product complex of the gas-phase ligand exchange Pt(acac)2 + SiH2Cl2 → PtH(acac) + SiHCl2OC(CH3)(CHC(CH3)(O)), singlet; acac: acetylacetonate / ωB97X-D3(BJ) / length of the Pt–O bond that is cleaved in the reaction: 2.80 Å / MBO(Pt–O) for the bond broken during the reaction: 0.00 / length of the Si–H bond that is cleaved in the reaction: 2.82 Å / MBO(Si–H) for the bond broken during the reaction: 0.02 / d(Pt–H) for the bond formed by the reaction: 1.52 Å / MBO(Pt–H) for the bond formed during the reaction: 0.95